Computed values

CHGNet 0.3.0 (machine-learned potential) predicts that fergusonite lanthanum niobate (+3% biaxial strain in the (001) plane) has a strain-induced change in total energy of 3.581 meV per atom and a mean in-plane stress σ∥ (positive = tensile) of 0.650 GPa.

MACE-MPA-0 (machine-learned potential) gives rhombohedral NbVCN [R3m, no. 160] (-1.6% biaxial strain in the (0001) plane) a strain-induced change in total energy of 6.445 meV per atom and a mean in-plane stress σ∥ (positive = tensile) of -6.472 GPa.

PET-OMat-S+D3(BJ) (machine-learned potential) predicts that RbNiCl3 [P63/mmc] (-1% uniaxial strain along [0001]) has a strain-induced change in total energy of 0.401 meV per atom and an axial stress under uniaxial loading (tensile positive) of -0.540 GPa.

non-SCC DFTB (tight binding) predicts that w-boron nitride (-3% biaxial strain in the (10-10) plane, other dimensions held) has a strain-induced change in total energy of 29.27 meV per atom and a mean in-plane stress σ∥ (positive = tensile) of -26.75 GPa.

DFT (PBEsol) gives monoclinic ordered Ga0.5Al0.5N [Pm, no. 6] (-1.5% biaxial strain in the (100) plane) a strain-induced change in total energy of 7.562 meV per atom and a mean in-plane stress σ∥ (positive = tensile) of -9.239 GPa.

GFN1-xTB (tight binding) gives B20 cobalt monosilicide [P213, no. 198] (+1% uniaxial strain along [001]) a strain-induced change in total energy of 0.846 meV per atom and an axial stress under uniaxial loading (tensile positive) of 2.320 GPa.

DFT (PBE) gives cubic spinel cadmium indate (+1.5% uniaxial strain along [110]) a strain-induced change in total energy of 1.184 meV per atom and an axial stress under uniaxial loading (tensile positive) of 1.843 GPa.

DFT (PBE) predicts that hexagonal ordered W0.5Mo0.5S2 [P-6m2, no. 187] (+0.5% biaxial strain in the (0001) plane) (remark: doubtful: it includes the strain energy of another functional's geometry) has a strain-induced change in total energy of -2.962 meV per atom.

GFN1-xTB (tight binding) gives monoclinic Ga6P3As2Sb [Cm, no. 8] (+2% biaxial strain in the (010) plane, other dimensions held) a strain-induced change in total energy of 8.533 meV per atom and a mean in-plane stress σ∥ (positive = tensile) of 2.728 GPa.

SevenNet-0 (machine-learned potential) gives monoclinic dicopper tin trisulfide (+1.2% biaxial strain in the (001) plane) a strain-induced change in total energy of 1.685 meV per atom and a mean in-plane stress σ∥ (positive = tensile) of 1.087 GPa.

DFT (PBEsol) gives SiO2 [C2/c] (-1.5% biaxial strain in the (001) plane) a strain-induced change in total energy of 1.581 meV per atom and a mean in-plane stress σ∥ (positive = tensile) of -1.321 GPa.

EAM (force field) predicts that orthorhombic Al8TaTi3 [Imm2, no. 44] (+1% biaxial strain in the (010) plane) has a strain-induced change in total energy of 0.483 meV per atom and a mean in-plane stress σ∥ (positive = tensile) of 0.470 GPa.

DFT-LDA predicts that TlBiS2 [R-3m] (-3.6% uniaxial strain along [11-20], other dimensions held) has a strain-induced change in total energy of 10.61 meV per atom and an axial stress under uniaxial loading (tensile positive) of -3.854 GPa.

DFT (PBEsol) predicts that Rb2TeCl3Br3 [R3m] (+4.5% uniaxial strain along [11-20], other dimensions held) has a strain-induced change in total energy of 3.021 meV per atom and an axial stress under uniaxial loading (tensile positive) of 0.674 GPa.

DFT-LDA predicts that a sheet of HfSe2 (+1.6% biaxial strain in its plane) has a strain-induced change in total energy of 5.110 meV per atom and an avg. in-plane σ2D (tension > 0) of 1.350 N/m.

DFT (r2SCAN) predicts that orthorhombic ordered Ge0.5Si0.5O2 [Cmmm, no. 65] (+0.8% biaxial strain in the (001) plane) has a strain-induced change in total energy of 1.327 meV per atom and a mean in-plane stress σ∥ (positive = tensile) of 3.857 GPa.

DFT (PBE) gives β-ZnNi [Pm-3m, no. 221] (-3.6% uniaxial strain along [001], other dimensions held) (remark: doubtful) a strain-induced change in total energy of 9.955 meV per atom and an axial stress under uniaxial loading (tensile positive) of -5.730 GPa.

PET-MAD-S 1.6+D3(BJ) (machine-learned potential) predicts that an isolated sheet of PtSn2SSe5 (+3% biaxial strain in its plane) has a strain-induced change in total energy of 20.46 meV per atom and an avg. in-plane σ2D (tension > 0) of 2.538 N/m.

SevenNet-l3i5 (machine-learned potential) gives hexagonal Sn2CdAu [P-6m2, no. 187] (-2.4% uniaxial strain along [11-20]) a strain-induced change in total energy of 0.746 meV per atom and an axial stress under uniaxial loading (tensile positive) of -0.394 GPa.

CHGNet 0.3.0 (machine-learned potential) gives 2H-CuAlO2 [P63/mmc] (+2% biaxial strain in the (0001) plane) a strain-induced change in total energy of 6.135 meV per atom and a mean in-plane stress σ∥ (positive = tensile) of 4.699 GPa.

PET-OMat-S (machine-learned potential) gives rhombohedral FeMnLa2O6 [R-3, no. 148] (-1% uniaxial strain along [0001]) (remark: not the ground state) a strain-induced change in total energy of 0.764 meV per atom and an axial stress under uniaxial loading (tensile positive) of -2.002 GPa.

DFT-LDA gives trigonal ordered Sn0.5Ge0.5O2 [P-3m1, no. 164] (+2% biaxial strain in the (0001) plane, other dimensions held) a strain-induced change in total energy of 12.16 meV per atom and a mean in-plane stress σ∥ (positive = tensile) of 7.821 GPa.

PET-OMAD-S (machine-learned potential) predicts that orthorhombic MoW2Si6 [C222, no. 21] (+1% biaxial strain in the (100) plane) has a strain-induced change in total energy of 3.796 meV per atom and a mean in-plane stress σ∥ (positive = tensile) of 4.445 GPa.

DFT (PBEsol) predicts that trigonal copper gallium disulfide [P3m1, no. 156] (-1% biaxial strain in the (0001) plane) has a strain-induced change in total energy of 2.298 meV per atom.